{"formula": "(101) face of alpha-cristobalite SiO2 carrying 4.9 hydroxyls per square nanometre as single silanols", "case": "C atom (in C8H19MoN2O; bonded to 3 H and C; one of 6 alike) of the adsorbed product of the step O-Mo(NtBu)2(NMe2)* + H2O → O-Mo(NtBu)2(OH)* + HNMe2 (earlier: Mo(NtBu)2(NMe2)2 binds at O-H and loses NMe2 as HNMe2), surface coverage 0.61 nm⁻²", "xc": "PBEsol ΔSCF on r2SCAN+rVV10 geometries", "remark": "its lab check passed, but had no case like this; the product may have lower forms", "core-level C 1s binding energy (from the vacuum level of the adsorbate-free surface, calibrated to one measured line) [eV]": 290.11}